Calculated properties

Cu2MnS3SeSn [Cm] | r²SCAN | absolute local spin moment on Mn including SOC 4.16 μ_B
Cu3Ir4O12 [Im-3] | r2SCAN+U | absolute local spin moment on Cu including SOC 0.62 μ_B | absolute local spin moment on O including SOC 0.09 μ_B | net spin moment with SOC 3.55 μB per formula unit
AcLi2PuSe4 [P2/m] | r2SCAN+rVV10 | absolute local spin moment on Pu including SOC 4.65 μ_B
CoPaO4 [P4/nbm] | r2SCAN+U | absolute local spin moment on Co including SOC 2.91 μ_B
BaLiPaTe3 [P21/m] | r2SCAN+rVV10 | absolute local spin moment on Pa including SOC 1.32 μ_B | net spin moment with SOC 1.88 μB per formula unit
IrNi3 [Imm2] | r²SCAN | absolute local spin moment on Ir including SOC 0.46 μ_B | net spin moment with SOC 2.54 μB per formula unit
Br6KLi2Np [R3] | r2SCAN+U | absolute local spin moment on Np including SOC 3.66 μ_B | net spin moment with SOC 3.88 μB per formula unit
AuCuNiO4 [Imma] | r2SCAN+U | absolute local spin moment on Ni including SOC 1.65 μ_B | net spin moment with SOC 1.97 μB per formula unit
TaVRuGa [F-43m] | r²SCAN | absolute local spin moment on V including SOC 2.23 μ_B | absolute local spin moment on Ru including SOC 0.27 μ_B | net spin moment with SOC 2.94 μB per formula unit
KWCl6 [C2/c] | r2SCAN+U+rVV10 | absolute local spin moment on W including SOC 0.62 μ_B
Tl2Mn2SnSe6 [C2/m] | r2SCAN+rVV10 | absolute local spin moment on Mn including SOC 3.95 μ_B | net spin moment with SOC 7.99 μB per formula unit
AgNp3O12Tl4 [Im-3m] | r²SCAN | absolute local spin moment on Np including SOC 0.57 μ_B